Calculated properties

germanium telluride (R3m, no. 160), polar rhombohedral structure, in biaxial tension in (10-10), equal strains in the plane, free along its normal | r2SCAN meta-GGA | E$_{strain}$ at 0.8% biaxial strain: 0.7 meV per atom | E$_{strain}$ at 2% biaxial strain: 4.0 meV per atom | E$_{strain}$ at 4% biaxial strain: 14.7 meV per atom
Si (Fd-3m) with Mn on 1.56% of the Si sites (7.7×10²⁰ cm⁻³), periodic array of neutral dopants, at the undoped r2SCAN lattice, site symmetry -43m, no spin-orbit coupling | LAK on r²SCAN geometries (remark: not checked against measurements; the valence band edge is ill-defined) | centroid of the minority-spin Mn d resonance in the conduction band, measured from the valence band maximum: 1.89 eV | lowest energy of the minority-spin Mn d-like level lying in the conduction band, measured from the valence-band maximum: 1.19 eV | top of the minority-spin Mn d level in the conduction band above the valence band edge: 2.62 eV | occupation of the minority-spin Mn d state in the CB: 0.0 % | on-site Mn contribution to the minority-channel Mn d state in the conduction band: 49 %
cobalt (P6$_3$/mmc, no. 194), decohesion at a (0001) layer of iridium atoms substituting for cobalt, Ir areal density 4.78 nm⁻², i.e. 1 per 4 in-plane primitive cells, uncharged cell, interlayer spacing 1.98 Å at the cut | DFT (PBEsol) | rigid decohesion energy at an opening of 2.2 Å: 4.656 J m⁻² | unrelaxed cleavage energy at full separation: 4.967 J m⁻²
gaseous SnMe3(NiPr2), name: (diisopropylamido)trimethyltin | G0W0@ωB97X-D3(BJ)//ωB97X-D3(BJ) (remark: not checked against measurements) | E$_B$ of occupied level 14 (numbered from the HOMO, degenerate levels grouped): 16.3 eV | E$_B$ of occupied level 15 (numbered from the HOMO, degenerate levels grouped): 18.0 eV | E$_B$ of occupied level 16 (numbered from the HOMO, degenerate levels grouped): 19.6 eV | E$_B$ of occupied level 17 (numbered from the HOMO, degenerate levels grouped): 21.9 eV | E$_B$ of occupied level 18 (numbered from the HOMO, degenerate levels grouped): 22.3 eV | E$_B$ of occupied level 19 (numbered from the HOMO, degenerate levels grouped): 22.9 eV
Sn on Ir's site in amorphous Ir45Ta55, mean over sites | RPBE on r²SCAN geometries (remark: the same calculation in r2SCAN missed its lab check; a learned potential made the glass; only 2 sites gave a value; sites were chosen for an easy hop of the host's atom) | excess activation energy of vacancy-mediated hopping over Ir's own (hop barrier difference less vacancy binding): -0.69 eV
rutile TiO2 (P42/mnm), Re on Ti's site, charge 0, spin 3/2, about D2h symmetry, nucleus: Ti with 6 O at 1.93 to 1.99 Å, 3.58 Å from the atom with the most spin, mean of 4 alike | HSE06 hybrid DFT (remark: not checked against measurements) | ⁴⁷Ti quadrupolar coupling constant: -19.7 MHz | asymmetry parameter η: 0.44
monoclinic hafnium oxide (P2$_1$/c, no. 14), C$_{O}$-Lu$_{Hf}$ associate, charge +2, spin 1/2, on the O site with 3 Hf at a mean 2.08 Å, about C1 symmetry, nucleus: Hf with 7 O at 2.08 to 2.20 Å, 2.91 Å from the atom with the most spin | HSE06 hybrid DFT (remark: the isotropic part lacks core polarization) | A$_{iso}$(¹⁷⁷Hf): 19.6 MHz | axial part (A∥ − A$_{iso}$)/2 of the ¹⁷⁷Hf hyperfine tensor: 2.09 MHz
4H-SiC (P63mc) with Mn on 6.25% of the Si sites (3.0×10²¹ cm⁻³), periodic array of neutral dopants, site beside 4 C (quasi-cubic), at the undoped r2SCAN lattice, site symmetry 3m, no spin-orbit coupling | HSE06 on r²SCAN geometries (remark: not checked against measurements; another form is close in energy, and other methods may prefer it) | calculated mean energy of the 2nd-lowest majority-channel Mn d in-gap level relative to the valence band top: 2.23 eV | calculated bottom of the second-lowest majority-spin Mn d level in the gap (above the valence band edge): 2.13 eV | calculated top of the second-lowest majority-spin Mn d level in the gap (above the valence band edge): 2.54 eV | fractional occupation of the second-lowest majority-channel Mn d level in the gap: 0.0 % | share on Mn of the second-lowest majority-spin Mn d level in the gap: 46 %
InAlP$_2$:Mg (P-4m2, [Mg] = 6.8×10²⁰ cm⁻³, 6.25% of Al sites), atomically ordered alloy, neutral dopants on a regular lattice, r2SCAN cell of the dopant-free crystal, SOC off | HSE06 on r²SCAN geometries (remark: not checked against measurements) | doped-to-undoped band velocity ratio at the Fermi surface, corrected for supercell band folding: 1 | spectral weight of the unfolded band at the Fermi surface: 94 % | contribution of magnesium orbitals to the band on the Fermi surface (FS): 0.4 % | contribution of the replaced host atom to the band at the Fermi surface before doping: 0.4 %
Pt(111) (clean surface), F atom (bonded to Pt of the surface) of adsorbed atomic F, at a coverage of 0.94/nm² | PBEsol ΔSCF on r²SCAN+rVV10 geometries (remark: its lab check passed, but had no case like this) | binding energy of the F 1s photoemission line (zero at the Fermi level, calibrated using one measured line): 681.50 eV
amorphous oxide with a metal composition of In:Ga:Zn = 1:3:6, Ga atom (bonded to 4 O at 1.80 to 1.89 Å), defect-free, melt-quenched sample 7 | LAK on r²SCAN geometries (remark: such values missed their lab check; a learned potential made the glass) | nuclear quadrupole coupling constant C_Q of ⁷¹Ga: 18.2 MHz
alpha-alumina, point defect Ni$_{i}$, charge +1, spin 1/2, about Ci symmetry, nucleus: Al with 6 O at 1.83 to 1.99 Å, 3.7 Å from the atom with the most spin, mean of 2 alike | PBEsol on HSE06 geometries | ²⁷Al C$_Q$: -3.73 MHz | ∫(ρ↑ − ρ↓) dV over the atom's Voronoi cell: 0.000 electrons
bare, unpassivated (10$\bar{1}$0) AlN, C atom (in C4H12N2Sn; bonded to 3 H and N; C-N 1.44 Å; one of 2 alike) of reacted Sn(NMe2)4 (split into C4H12N2Sn (on Al and N), C2H6N (on Al and N) and C2H6N (on Al)), at a coverage of 0.59/nm² | HSE06 ΔSCF on r²SCAN+rVV10 geometries (remark: not checked against measurements; other products may be lower) | XPS chemical shift of C 1s relative to carbon bonded to 3 H and N in gaseous tetrakis(dimethylamino)tin: -1.31 eV
gaseous SnCl(OH)3, name: chlorotrihydroxotin | binary-encounter-Bethe (BEB) theory on Hartree-Fock orbitals with an ωB97M-V threshold (remark: not checked against measurements) | total EI cross section (12 eV): 0.00766 Å² | total EI cross section (15 eV): 0.608 Å²
a free-standing (111) film of 6 cation layers cut from monoclinic (P21/c) HfO2, bare, doped with 1 La for Hf and 1 interstitial H per 49 Å² cell, dopants in the second cation layer | r²SCAN+rVV10 (remark: not checked against measurements) | dopant solution energy (H$_2$O and hexagonal La$_2$O$_3$ consumed, monoclinic HfO$_2$ formed): -0.110 eV per La | doping-induced change in the vacuum level difference (dopant-side surface minus opposite surface): -0.29 eV
interstitial O near the interface of Al2O3 on cation-terminated In0.5Ga0.5As(001), 0.7 Å into the In0.5Ga0.5As from interface 2, the lower cation-terminated (001) face of In0.5Ga0.5As against Al2O3, bonded to 1 As + 1 In at charge +2, bonded to 1 Al + 1 Ga + 1 In at charge -2 | HISS (remark: one site in one model; includes a wider rearrangement of the stack; the defect moves or rebonds away from this site; not converged with the cell's size; its depth differs with its charge; the same calculation in HSE06 missed its lab check) | effective U for charge state 0: 1.71 eV